## trigonal BaFeRhO6 (barium iron rhodium oxide) (P312)
DFT (PBEsol) results
remark: doubtful
theoretical Eg: 0.00 eV

## orthorhombic Pd-Ag-Cu compound Pd2AgCu3 (Fddd)
r2SCAN+D3(BJ) results
cell volume per atom: 13.4 Å³/atom

## NiPd3InBi (P3m1)
vdW-DF2 results
electronic density of states near the Fermi level (within about 0.2 eV): 0.557 states/eV per atom

## Ti3V3MoMn (R-3)
DFT (PBEsol) results
electronic density of states near the Fermi level (within about 0.4 eV): 1.166 states/eV per atom
arithmetic mean of the Voigt and Reuss shear moduli: 19.49 GPa
Hill-averaged Young's modulus: 56.31 GPa
elastic stiffness coefficient c11: 198.7 GPa
elastic stiffness coefficient c12: 190.8 GPa
elastic stiffness coefficient c13: 134.7 GPa

## trigonal Ru-Ni-Cu compound Ru4NiCu5 (P3m1)
DFT (PBEsol) results
electronic density of states near the Fermi level (within about 0.2 eV): 0.961 states/eV per atom

## rhombohedral VN2S6 (R3)
r2SCAN+rVV10 results
theoretical Eg: 0.00 eV

## cubic Pd-In compound PdIn (Pm-3m), +1.5% biaxial strain in the (111) plane
HSE06 hybrid DFT results
remark: doubtful
energy relative to the unstrained structure: 3.383 meV atom⁻¹

## tetragonal ordered InAlAs0.5P2.5 (I-4m2)
rMGGAC results
theoretical Eg: 0.00 eV

## Ba2MnB2O6 (C2/m), no spin
SCAN results
remark: doubtful: it includes the strain energy of another functional's geometry
energy relative to the FM-initialized state: 2997 meV per Mn atom

## trigonal Cs2YScO4 (cesium yttrium scandium oxide) (P-3m1)
DFT (PBEsol) results
directionally averaged hole effective mass (harmonic mean): 1.119 mₑ
arithmetic mean of the Voigt and Reuss shear moduli: 47.63 GPa
Hill-averaged Young's modulus: 122.2 GPa
elastic stiffness coefficient c11: 197.1 GPa
elastic stiffness coefficient c12: 66.60 GPa

## Mg2CdY3Cu3 (Amm2)
HSE06 hybrid DFT results
cell volume per atom: 21.5 Å³/atom

## NaYSSe (R3m), +4.5% shear strain between [0001] and [1-100]
AM05 results
theoretical Eg: 1.87 eV

## trigonal In2ZrCl6 (indium zirconium chloride) (P-3m1), on the lattice of In2TiCl6
DFT (PBEsol) results
theoretical Eg: 2.33 eV

## cubic CuSbAs (P213), at 1 GPa
r2SCAN meta-GGA results
electronic density of states near the Fermi level (within about 0.4 eV): 0.404 states/eV per atom

## Cu2MnSn (Fm-3m), spins parallel
r2SCAN meta-GGA results
theoretical Eg: 0.00 eV

## trigonal InAl5As3P3 (P3m1), -2.25% uniaxial strain along [11-20], other dimensions held
DFT (PBEsol) results
remark: doubtful: the gap is so narrow that the bands may be inverted
electron band mass: 0.32 mₑ

## rocksalt tantalum monocarbide
r2SCAN meta-GGA results
formation enthalpy: -0.72 eV atom⁻¹
experiment: formation enthalpy -34.1 kcal/mol (298.15 K)

## rhombohedral RbCrSe2 (rubidium chromium selenide) (R-3m)
PET-OMat-S (machine-learned potential) results
elastic stiffness coefficient c44: 25.04 GPa
Poisson's ratio (Voigt–Reuss–Hill average): 0.251
vL (polycrystal): 4.023 km/s
vt (polycrystal): 2.319 km/s
θD^el: 261.1 K

## orthorhombic Mg4Fe6MoO16 (magnesium iron molybdenum oxide) (Fmm2)
PBE+U results
net spin moment: 0.00 μB/atom

## Bi2SSe2 (C2/m)
PET-MAD-S 1.6 (machine-learned potential) results
cell volume per atom: 30.0 Å³/atom

## orthorhombic ScMoN2 (scandium molybdenum nitride) (Pmm2), on the lattice of VMoN2
r2SCAN meta-GGA results
⟨dNN⟩: 2.086 angstrom
mean bond length between the Sc site and its 6 nearest neighbours: 2.148 angstrom

## BaLaMn2S5 (P4/mmm), +1.5% biaxial strain in the (001) plane, other dimensions held
DFT (PBEsol) results
remark: doubtful
energy relative to the unstrained structure: 4.738 meV atom⁻¹

## Mo2Re2S3Te5 (P3m1), at 0.5 GPa
HSE03 results
theoretical Eg: 0.00 eV

## CrAg5 (Cmmm)
DFT (PBEsol) results
cell volume per atom: 16.5 Å³/atom